{"formula": "α-cristobalite SiO2(101) surface with 4.9 single silanol groups per nm²", "case": "band of the antisymmetric N-C stretch of CH3 bonded to N (mixed with the rock of CH3 bonded to N; the lower in wavenumber of 2 such; one mode per cell) at the reacting site after the step O-Mo(NMe2)3* → O-MoH(NMe2)2* + MeN=CH2 (earlier: Mo(NMe2)4 binds at O-H and loses NMe2 as HNMe2), 1.6 nm² surface cell", "xc": "r2SCAN+rVV10", "remark": "not checked against measurements; the product may have lower forms", "infrared intensity I_⊥ (per cell, field perpendicular to the surface plane) [km/mol]": 3.6}